| Crystal | Symmetry | Functional | Result |
|---|---|---|---|
| CmP3O9·3H2O | P-6 | r2SCAN | total moment μ_tot 7 μB per formula unit; saturation magnetization 0.35 T |
| Cs2KCmI6 | Fm-3m | r²SCAN+rVV10 | total moment μ_tot 7 μB per formula unit; saturation magnetization 0.16 T |
| CmPt2 | Fd-3m | r2SCAN | total moment μ_tot 0.00 μB per formula unit |
| Cs2KCmCl6 | Fm-3m | r²SCAN+rVV10 | total moment μ_tot 7 μB per formula unit; saturation magnetization 0.23 T |
| BiMnFeCmO6 | P2_1 | r²SCAN+U | total moment μ_tot 0.00 μB per formula unit |
| Ba2CmO4 | Pbam | r2SCAN | total moment μ_tot 0.00 μB per formula unit |
| Am3CmV4O16 | C222 | r2SCAN | total moment μ_tot 1 μB per formula unit; saturation magnetization 0.034 T |
| Sr3Ni2CmO8 | Amm2 | r²SCAN+U | total moment μ_tot 8 μB per formula unit; saturation magnetization 0.53 T; spin polarisation at the Fermi level 100 % |
| CuCm4O7 | C2/m | r2SCAN | total moment μ_tot 0.00 μB per formula unit |
| FrCmPo2 | R-3m | r²SCAN+rVV10 | total moment μ_tot 0.00 μB per formula unit |
| AcCmV2O8 | I-4m2 | r2SCAN | total moment μ_tot 7 μB per formula unit; saturation magnetization 0.44 T |
| FrCm(SO4)2 | P-3 | r2SCAN | total moment μ_tot 0.00 μB per formula unit |